## Na<sub>2</sub>ZnCl<sub>4</sub> (sodium tetrachlorozincate) (space group I-42m)
r²SCAN results
E<sub>form</sub>: -1.8 eV per atom

## ZrTi<sub>2</sub>O<sub>2</sub> (space group Cmmm)
r²SCAN results
E<sub>form</sub>: -2.3 eV per atom